| Crystal | Symmetry | System | Theory | Remark | Result |
|---|---|---|---|---|---|
| PdNiGe | P4/nmm | -1.5% biaxial strain in the (001) plane | MACE-MPA-0 (machine-learned potential) | - | E_strain 4.054 meV/atom; mean biaxial stress (tension positive) -3.138 GPa |
| NbMoSe3S | P3m1 | (0001) biaxial strain, ε = +1.5% | PBEsol | doubtful: it includes the strain energy of another functional's geometry | E_strain 7.565 meV/atom |
| Mo2PtAg | Pmm2 | -3.6% axial strain along [010] at fixed cross-section | PET-OMat-S (machine-learned potential) | - | E_strain 27.14 meV/atom; axial stress under uniaxial loading (tensile positive) -16.07 GPa |
| Ta3VO10 | Amm2 | +3% shear strain between [001] and [100] | PBE | - | E_strain -1.156 meV/atom; stress in shear -0.232 GPa |
| germanium(II) sulfide (GeS) | R3m | (0001) biaxial strain, ε = -3% | MACE-MPA-0 (machine-learned potential) | doubtful: it relaxed to a cell whose proportions differ from the given one's by over 8% | E_strain 6.751 meV/atom; mean biaxial stress (tension positive) -1.614 GPa |
| Co4GeSi3 | R3 | shear strain of +0.75% between the [0001] and [11-20] directions | GFN1-xTB (tight binding) | - | E_strain 0.170 meV/atom; stress in shear 0.625 GPa |
| PtCd2Zn | P4/mmm | -2% [001] uniaxial strain | PBEsol | doubtful | E_strain 0.570 meV/atom; axial stress under uniaxial loading (tensile positive) -0.842 GPa |
| β-quartz silicon dioxide | - | (11-20) biaxial strain, ε = -1.5% | PET-OMAD-S (machine-learned potential) | - | E_strain 3.819 meV/atom; mean biaxial stress (tension positive) -2.914 GPa |
| InGa2P3 | I-4m2 | (110) biaxial strain, ε = +2.25% | PET-OMat-S (machine-learned potential) | - | E_strain 7.723 meV/atom; mean biaxial stress (tension positive) 2.349 GPa |
| Mo2SSe3 | - | sheet, -1.5% in-plane biaxial strain | GFN1-xTB (tight binding) | - | E_strain 4.493 meV/atom; average in-plane stress (tensile positive) -1.531 N/m |
| MgCdZnO3 | P3m1 | +4.5% axial strain along [0001] at fixed cross-section | PBE | - | E_strain 16.92 meV/atom; axial stress under uniaxial loading (tensile positive) 8.826 GPa |
| Ge3Si5 | Amm2 | -2.4% [010] uniaxial strain | Tersoff (force field) | - | E_strain 5.391 meV/atom; axial stress under uniaxial loading (tensile positive) -3.388 GPa |